Simulation summary

formula; space group; method; result
NbMnRhGa; F-43m; r2SCAN; "Nb 4d orbital occupancy per atom 4.2; occupied Nb 4d band centre relative to E_F -3.01 eV; Mn 3d orbital occupancy per atom 5.7; occupied Mn 3d band centre relative to E_F -2.57 eV; Rh 4d orbital occupancy per atom 8.2; occupied Rh 4d band centre relative to E_F -3.60 eV"
Ba3Sr2CaS6; C2/m; r²SCAN+rVV10; "shear modulus μ 30.9 GPa; Young's modulus (Y) 77.1 GPa; Poisson ratio 0.25; crystallographic density D_x 3.90 g/cm³; inverse volume compressibility 51.0 GPa; elastic anisotropy index Aᵁ 0.71"
YBO3; Ama2; r2SCAN; CBM effective mass 0.61 m0
CuF6Pt; P-1; r2SCAN; V/N 12.1 Å³/atom
HfMnNi6; P4/mmm; r2SCAN; "CIELAB lightness L* 82; a* value -2; b* (CIELAB color) 2; chroma (C*_ab) 3"
As2Rb2S6Zr; P-3; r²SCAN+rVV10 shifted to the HSE06 gap; "calculated offset of the absorption onset above the band gap 0.05 eV; direct absorption onset at α = 10 μm⁻¹ 2.59 eV; optical absorption coefficient for vertical transitions at a wavelength of 589 nm 0.00 per μm; ideal solar conversion efficiency of a 0.5 micron thick PV cell without phonon-assisted absorption 11.5 %"
Y3Pd2In4; P-6; r2SCAN; calculated E_g 0.00 eV
IrMg2P; Amm2; r2SCAN; "interband ε_2 at 0.5 eV 9.9; interband ε_2 at 0.75 eV 18; interband ε_2 at 1 eV 21; interband ε_2 at 1.25 eV 20; interband ε_2 at 1.5 eV 25; interband ε_2 at 2 eV 15"
HfMnO3; R-3; r²SCAN+U; "minimum Hf–O interatomic distance 2.03 Å; minimum Mn–O interatomic distance 2.15 Å"
K2O6OsTl2; C2/m; r2SCAN; "effective mass m_n* for electrons 2° away from the c axis 0.27 m0; m_e* at 2° from the (100) plane normal 3.5 m0; electron m* (∥ b) 14 m0"
InTe3YZn; Pnma; r²SCAN+rVV10 shifted to the HSE06 gap; "refractive index n (λ → ∞) 3.17; optical permittivity ε_opt 10.0; refractive index at 589 nm 3.82; long-wavelength birefringence 0.075; birefringence at 589 nm 0.230; direct absorption onset at α = 1 μm⁻¹ 1.88 eV"
Bi2MgSnO6; P21/c; r2SCAN; C46 1.3 GPa